Calculated properties

1. wurtzite GaN, As(N)–As(N) center, charge +1, spin 1/2, about Cs symmetry, nucleus: Ga with 3 N at 1.92 to 1.93 Å and 1 As at 2.28 Å, 2.28 Å from the atom with the most spin, mean of 2 alike: DD-PBE0 on HSE06 geometries (remark: the isotropic part lacks core polarization) Fermi contact term for ⁶⁹Ga -24.6 MHz, b(⁶⁹Ga) (axial hf term, A∥ = a + 2b) -1.13 MHz
2. β-Ga2O3 (No. 12), Hg(Ga) center, charge +1, spin 1, on the Ga site with 6 O at a mean 2.00 Å, about Cs symmetry, nucleus: Ga with 6 O at 1.92 to 2.08 Å, 3.14 Å from the atom with the most spin, mean of 2 alike: HSE06 hybrid DFT (remark: the isotropic part lacks core polarization) Fermi contact term for ⁶⁹Ga -24.9 MHz, b(⁶⁹Ga) (axial hf term, A∥ = a + 2b) 0.29 MHz